First-principles data

r²SCAN run on LaZrGa in P4/nmm finished: D(E_F) = 0.95 per eV per atom
r²SCAN run on VGaAl2 in I4/mmm finished: interband contribution to ε_2 at 0.5 eV = 14, interband contribution to ε_2 at 0.75 eV = 16, interband contribution to ε_2 at 1 eV = 17, interband contribution to ε_2 at 1.25 eV = 14, interband contribution to ε_2 at 1.5 eV = 16, interband contribution to ε_2 at 2 eV = 26
r²SCAN run on Li₂Ba₂PtO₆ in R-3m finished: Fermi-level density of states g(E_F) in the presence of SOC = 0.26 per eV per atom
r²SCAN run on CsNa2SbO4 in I-42m finished: EFG tensor eigenvalue V_zz for O = 11.2 ×10²¹ V/m², EFG asymmetry parameter η at the O site = 0.19, magnitude of C_Q(O) = 6.92 MHz, highest-frequency O NQR line = 2.06 MHz
HSE run on Ce(SO₄)(OH) in P2₁/c finished: calculated smallest valence-to-conduction band separation at the same k-point = 4.63 eV
r²SCAN run on La₂Cu₃Si in Fmmm finished: unscreened free-carrier plasma energy ħω_p = 2.98 eV, minimum Drude plasma frequency over polarization directions = 2.52 eV, lowest bulk plasmon energy = 12.62 eV, plasmonic figure of merit −ε′/ε″ at 633 nm = 0.52, solar absorptance of an opaque sample = 40 %, light transmittance τ_v of a 10 nm layer = 38 %
r²SCAN run on La₂Pd₄AlGe₃ in P-4m2 (remark: metallic, and in good metals electrons carry most of the heat) finished: bulk-to-shear modulus ratio = 3.04, longitudinal wave speed c_L = 4.54 km s⁻¹, transverse sound velocity = 2.17 km s⁻¹, Debye sound velocity v_D = 2.44 km s⁻¹, Debye temperature θ_D = 270 K, minimal lattice thermal conductivity (k_min) = 0.68 W m-1 K-1
r²SCAN run on TiPt₉Al₂ in P4/mmm finished: ⟨V_Bader⟩(Ti) = 8.6 Å^3, ⟨V_Bader⟩(Pt) = 17.6 Å^3, ⟨V_Bader⟩(Al) = 5.3 Å^3
r²SCAN run on VMnFeSi in F-43m finished: reflection dip wavelength λ_dip = 480 nm, reflectance at the local minimum of the reflection spectrum = 61 %
r²SCAN run on CrFe₂Ru in P4/mmm finished: real dielectric function ε_1(633 nm) = 0.89, ε_2 at 633 nm = 40
r²SCAN run on Y₄MgIr in F-43m finished: elastic shear modulus = 23.0 GPa, Young's modulus E = 60.8 GPa, Poisson ratio (ν) = 0.32, crystallographic density D_x = 5.79 g cm⁻³, hydrostatic bulk modulus = 57.9 GPa, elastic anisotropy index Aᵁ = 0.09
r²SCAN run on Mg₆Au₂Al in Immm finished: ⟨V_Bader⟩(Mg) = 8.5 Å^3, ⟨V_Bader⟩(Au) = 45.5 Å^3, ⟨V_Bader⟩(Al) = 43.9 Å^3